ordered Sn₀.₇₅Ge₀.₂₅O₂ (space group R3̄, #148), neutral tin vacancy (VSn), 24-atom cell
functional: rSCAN
cell spin magnetic moment: 4 μ_B
largest local magnetic moment (spin contribution): 0.628 μ_B

nickel disilicide (NiSi₂), slab cut parallel to the (111) plane, about 12 Å thick
functional: revPBE
vacuum work function: 4.39 eV